Calculated properties

Formula  Symmetry  Case  lab value  Method  Remark  Result
In2BiS  No. 123  -  -  DFT (PBEsol)  -  lowest optical phonon frequency at Γ (imaginary shown as negative) -78.65 cm-1
Li4H16PN3C4O12  No. 1  -  -  r2SCAN+rVV10  doubtful: it includes the strain energy of another functional's geometry  E_form -0.8 eV per atom
monoclinic ZrO2  -  ε_[001] = -1.5%, uniaxial  -  DFT (PBEsol)  doubtful  hole effective mass (harmonic mean over directions) 3.191 m₀
21H-SiC  No. 156  +3% (0001) biaxial strain  unstrained SiC (3C, F-43m): smallest direct gap = 6.0 eV (298 K)  hybrid DFT (HSE06)  -  calculated min. direct gap 3.629 eV
chalcopyrite CuGaSe2  No. 122  -1.6% (110) biaxial strain  -  DFT (r2SCAN)  -  median optical excitation energy 4.410 eV; E_strained − E_unstrained 4.834 meV atom⁻¹; mean in-plane stress (negative in compression) -2.171 GPa
BaSrAgCuO4  No. 47  -  -  DFT (LDA)  -  electronic DOS in a window of about ±0.2 eV centered on the Fermi energy 0.214 states/eV per atom
Co5Ni4  No. 139  -  -  DFT (r2SCAN)  -  lattice parameter a 7.366 angstrom; c 3.518 angstrom; crystallographic density Dx 9.213 g/cm³; mean nearest-neighbour distance 2.448 angstrom
BaFe2Sb4O14  No. 15  -  -  DFT (r2SCAN)  doubtful: it includes the strain energy of another functional's geometry  E_form -1.5 eV per atom
CsLaOTe  No. 160  -  -  SevenNet-0 (machine-learned potential)  -  c44 11.24 GPa; ν (Hill average) 0.327; polycrystalline longitudinal elastic wave velocity vl 3.003 km s⁻¹; isotropic aggregate VS 1.523 km s⁻¹; Debye characteristic temperature from elastic data 160.4 K
Mn2N  No. 136  -  -  PBEsol+DMFT  -  calculated energy gap 0.0 eV
ordered PbS0.75Te0.25  No. 15  -  -  hybrid DFT (HSE06)  -  calculated energy gap 0.8 eV
MnCo2Pb  No. 225  with the lattice vectors of MnCo2Sn  -  WC  -  electronic DOS in a window of about ±0.2 eV centered on the Fermi energy 0.350 states/eV per atom; average Fermi velocity 5.391 10⁵ m/s; spin polarization P close to the Fermi level 69.24 %; largest on-site spin moment 3.170 μB
BaAuGa  No. 62  with the lattice vectors of CaAuGa  -  DFT (r2SCAN)  -  electronic DOS in a window of about ±0.4 eV centered on the Fermi energy 0.401 states/eV per atom
T-YNbO4  -  -  -  r2SCAN-L  -  hole effective mass (harmonic mean over directions) 2.165 m₀; median optical excitation energy 7.919 eV
Pt4Al5Ge  No. 65  -  -  vdW-DF-C09  doubtful: it includes the strain energy of another functional's geometry  E_form -0.6 eV per atom
MnGeO2  No. 36  -2% (010) biaxial strain  -  r2SCAN+rVV10  -  lattice parameter a 2.975 angstrom; b lattice parameter 15.07 angstrom; c 4.614 angstrom; crystallographic density Dx 5.123 g/cm³; mean nearest-neighbour distance 1.920 angstrom; shortest Ge nearest-neighbour distance 1.885 angstrom